Calculations on AuNi$_{2}$Ba$_{2}$ [#71] with r²SCAN yield a real part of the dielectric function at 633 nm of 1.3 and an ε$_{2}$ at 633 nm of 16.

Calculations on RuZrAs [#62] with r²SCAN yield a real part of the dielectric function at 633 nm of 4.1 and an ε$_{2}$ at 633 nm of 22.

With r²SCAN, we obtain for YZr2Ir2In3 [Amm2] a real part of the dielectric function at 633 nm of 0.70 and an ε$_{2}$ at 633 nm of 22.

With r²SCAN, we obtain for Co$_{2}$ScGe$_{2}$ [#139] a real part of the dielectric function at 633 nm of -0.16 and an ε$_{2}$ at 633 nm of 12.

With r2SCAN+rVV10, we obtain for Sr2Sn2Bi [P4/mbm] a real part of the dielectric function at 633 nm of -7.1 and an ε$_{2}$ at 633 nm of 22.

Calculations on SnIn$_{7}$ [#225] with r²SCAN yield a real part of the dielectric function at 633 nm of -43 and an ε$_{2}$ at 633 nm of 18.

Calculations on Pd$_{2}$NiCr [#123] with r²SCAN yield a real part of the dielectric function at 633 nm of -6.8 and an ε$_{2}$ at 633 nm of 15.

Calculations on IrCr$_{3}$Hf$_{2}$ [#194] with r²SCAN yield a real part of the dielectric function at 633 nm of 4.1 and an ε$_{2}$ at 633 nm of 27.

Calculations on InHf$_{4}$Ge$_{7}$ [#119] with r²SCAN yield a real part of the dielectric function at 633 nm of 7.9 and an ε$_{2}$ at 633 nm of 30.

With r²SCAN, we obtain for GaPtScSi [#12] a real part of the dielectric function at 633 nm of 5.2 and an ε$_{2}$ at 633 nm of 25.

With r²SCAN, we obtain for RhLaSr$_{2}$Ba [#123] a real part of the dielectric function at 633 nm of -0.78 and an ε$_{2}$ at 633 nm of 12.

Calculations on InK$_{6}$S$_{4}$ [#186] with r2SCAN+rVV10 yield a real part of the dielectric function at 633 nm of 2.4 and an ε$_{2}$ at 633 nm of 0.74.

Calculations on MnNbHf [#107] with r²SCAN yield a real part of the dielectric function at 633 nm of 7.8 and an ε$_{2}$ at 633 nm of 32.

With r²SCAN, we obtain for Os$_{2}$Hf [#194] a real part of the dielectric function at 633 nm of 0.42 and an ε$_{2}$ at 633 nm of 35.

Calculations on AuPt$_{2}$Rh [#123] with r²SCAN yield a real part of the dielectric function at 633 nm of -19 and an ε$_{2}$ at 633 nm of 25.

With r²SCAN, we obtain for Y2MgPd4Ga3 [P-4m2] a real part of the dielectric function at 633 nm of -9.3 and an ε$_{2}$ at 633 nm of 9.9.